DFT results

According to PBEsol, Co2NiPt2Cu [I4/mmm] has a mixing energy relative to Co₂Pt₃Cu and Co₂Ni₃Cu in the P4/mmm structure of -1.456 meV/atom, a ν (Hill average) of 0.305, a longitudinal wave speed c_L in a polycrystal of 5.131 km/s, an aggregate shear-wave velocity V_S of 2.720 km/s and a Debye temperature from elastic constants of 392.2 K. At the optB88-vdW level, Co4Ni3Pt3Cu2 [I4/mmm] (remark: doubtful: it includes the strain energy of another functional's geometry) shows a mixing energy relative to Co₂Pt₃Cu and Co₂Ni₃Cu in the P4/mmm structure of -19.78 meV/atom.